Simulation summary

Calculations on DyHg2 [P6/mmm] with r2SCAN yield a total m_s (with SOC, excl. 4f) of 0.21 μB per formula unit.
Calculations on Tm6SbO12 [R-3] with r2SCAN yield a total m_s (with SOC, excl. 4f) of 1.00 μB per formula unit.